am-InGaZnO₄, O atom (bonded to 2 Ga and 1 Zn; 3.01 Å from the defect) at interstitial H (charge -1; as H on metal; nearest metals Zn at 1.7 Å, Zn at 1.8 Å, Ga at 3.0 Å, Ga at 3.0 Å and Zn at 3.2 Å) by HSE06 on r²SCAN geometries (remark: such values missed their lab check; a learned potential made the glass; usually not the lowest form at this charge) -> oxygen-17 quadrupolar coupling C_Q 4.18 MHz